{"formula": "oxygen interstitial in melt-quenched amorphous InGaZnO4 (3 K/ps)", "case": "averaged over sites", "xc": "HSE06 (relaxed in HSE06)", "remark": "a learned potential made the glass; not checked against measurements, and a related check on crystals missed", "(0/-) charge transition level below the CBM [eV]": 0.64, "(-/2-) charge transition level below the CBM [eV]": 1.30, "(0/2-) charge transition level above the VBM [eV]": 1.69, "(0/-) charge transition level above the VBM [eV]": 2.02, "(-/2-) charge transition level above the VBM [eV]": 1.36}